Computed values

With HSE06 hybrid DFT, we obtain for hexagonal MnCd₂S₃ (P6₃mc) (+3% (112̄0) biaxial strain) (remark: not the ground state; without LO-TO splitting) a highest-frequency Γ mode without LO–TO splitting of 313 cm^-1. With HSE06 hybrid DFT, we obtain for monoclinic SnCdAg₂SeSTe₂ (Cm) a theoretical smallest valence-to-conduction band gap at the same k-point of 0.477 eV.